Simulation summary

* Fe6 Li1 P4 (P-6m2): SevenNet-0 (machine-learned potential) V/N 11.1 Å³ per atom